Computed values

Cs<sub>3</sub>K<sub>9</sub>In<sub>2</sub>As<sub>6</sub> in Pm was studied in r2SCAN+D3(BJ)-ATM (remark: doubtful: it includes the strain energy of another functional's geometry), where its energy of mixing from Cs6InAs3 and K6InAs3 in the P21/m structure equals 14.14 meV/atom.